[HSE06+D3] AsInSe3 [R3m, #160]: computed lowest direct bandgap = 1.20 eV, computed band gap including spin-orbit coupling = 0.84 eV, volumetric mass density = 6.21 g/cm^3, energy relative to competing phases = 27 meV per atom